DFT results

Compound; Symmetry; Method; Remark; Energy of mixing from Zr4GaB and Zr4GaC in the P4/mcc structure [meV/atom]
Zr₈Ga₂BC; #89; hybrid DFT (HSE06); doubtful: it includes the strain energy of another functional's geometry; 4.816